Hf2Si (P-62m), (10-10) surface, 6.3 Å film by v2-sregTM => work function φ 4.07 eV
tetragonal Zr<sub>2</sub>Ni<sub>2</sub>GeSb(110) (I-42d, No. 122), 8.4 Å film by r2SCAN meta-GGA => work function φ 4.16 eV
ScRu2Ga2 (P4/mbm), (100) surface, 10.6 Å film by DFT (PBEsol) => work function φ 4.56 eV
monoclinic zirconium tritelluride (P2<sub>1</sub>/m, No. 11), freestanding sheet, 2 layers by r2SCAN+SOC (remark: doubtful) => work function φ 4.86 eV
Hf3WC4 (C2/m), (010) surface, 4.8 Å film by r2SCAN meta-GGA => work function φ 3.68 eV
Sr<sub>2</sub>Ag, film, in (101) orientation,, about 10 Å thick, with La for the outermost Sr by SOGGA => work function φ 2.75 eV
tetragonal Y<sub>5</sub>CuTe<sub>4</sub>(110) (I4/m, No. 87), 13.4 Å film by DFT (PBEsol) => work function φ 3.47 eV
monoclinic SbNbSe<sub>4</sub> (C2/m, No. 12), freestanding sheet, 2 layers by DFT (PBEsol) => work function φ 5.33 eV
CaMg<sub>2</sub>Cu<sub>4</sub>, film, in (100) orientation,, about 13 Å thick (on the ordered crystal's own axes) by MS-B86bl => work function φ 3.85 eV
Nb<sub>2</sub>WS<sub>4</sub>Se<sub>2</sub>, Se-site P (P<sub>Se</sub>) in a sheet, 1 in 8 by HSE06 hybrid DFT (remark: doubtful) => work function φ 6.15 eV
YZnSn2 (P4/nmm), (100) surface, 4.3 Å film by optB88-vdW (remark: doubtful) => work function φ 3.94 eV
orthorhombic Ta<sub>2</sub>CN(110) (Cmc2<sub>1</sub>, No. 36), 4.1 Å film by HISS => work function φ 2.90 eV
monoclinic CuSnSbSe<sub>3</sub>(100) (P2<sub>1</sub>/m, No. 11), 8.1 Å film by DFT (PBEsol) => work function φ 4.60 eV
orthorhombic LaBi<sub>2</sub>Sb<sub>2</sub>(110) (Cmcm, No. 63), 8.8 Å film by DFT (PBEsol) => work function φ 3.68 eV
tetragonal Ti<sub>2</sub>CoZn(110) (P4/mmm, No. 123), 4.2 Å film by r2SCAN meta-GGA => work function φ 4.28 eV
ZrSnS<sub>4</sub>, Sn-site Bi (Bi<sub>Sn</sub>) in a sheet, 1 in 6 by HSE06 hybrid DFT (remark: doubtful: the cell isn't fully relaxed) => work function φ 7.11 eV
rhombohedral CaMgAu<sub>4</sub>In<sub>2</sub>(11-20) (R-3m, No. 166), 11.9 Å film by HSE06 hybrid DFT => work function φ 4.04 eV
tetragonal TiVGe(001) (I4/mmm, No. 139), 6.9 Å film by DFT-LDA => work function φ 3.85 eV
ScPd2Cu (I4/mmm), (100) surface, 10.1 Å film by HSE06 hybrid DFT => work function φ 3.75 eV
tetragonal Sc<sub>5</sub>NiAg<sub>4</sub>(110) (P4/mmm, No. 123), 4.6 Å film by HSE06 hybrid DFT => work function φ 3.38 eV
Ag3Cu2Al3 (R3m), (11-20) surface, 7.1 Å film by HSE06 hybrid DFT => work function φ 4.06 eV
trigonal Sr<sub>2</sub>NiCu<sub>3</sub>Si<sub>2</sub>(11-20) (P3m1, No. 156), 4.1 Å film by DFT (PBEsol) => work function φ 3.48 eV
tetragonal HoAu<sub>2</sub>(001) (I4/mmm, No. 139), 4.5 Å film by PBEsol+U => work function φ 4.63 eV
orthorhombic La<sub>3</sub>Ir<sub>3</sub>Ga<sub>2</sub>(010) (Cmcm, No. 63), 11.8 Å film by HSE06 hybrid DFT => work function φ 2.91 eV